Computed values

With rev-vdW-DF2, we obtain for SiHOCH(CH3)2 adsorbed on Si-terminated TiSi2(111) (Strukturbericht C54) (remark: this method missed its lab check) a formation energy referenced to gas-phase CH4, H2O, SiH4 and H2 of 0.67 eV.
Calculations on Ru(CH3C(CH)C(CH2)CH3) on the Ru(0001) surface with optB88-vdW//rev-vdW-DF2 (remark: the same calculation in rev-vdW-DF2 missed its lab check) yield a formation energy relative to Ru(s), CH4(g) and H2(g) of 5.16 eV.
With r²SCAN+rVV10//rev-vdW-DF2, we obtain for CH2CH adsorbed on the Al-terminated RuAl(100) surface (remark: the same calculation in rev-vdW-DF2 missed its lab check) an E_form using CH4 gas and H2 gas as references of 2.54 eV.
With optB88-vdW//rev-vdW-DF2, we obtain for Al(CH3CH(CH2)CH3)Cl adsorbed on Al/Rh-terminated RhAl(110) (remark: the same calculation in rev-vdW-DF2 missed its lab check) a formation energy taking Al(s), CH4(g), HCl(g) and H2(g) as the reference states of -0.62 eV.